Compound, Symmetry, Case, Theory, DOS near EF (about ±0.4 eV) [states/eV per atom]
tetragonal SrRh₄P₃, P4/mmm, "sulfur substitutional on phosphorus (4-fold site), on 1 of 12 sublattice sites", vdW-DF3-opt1, 0.403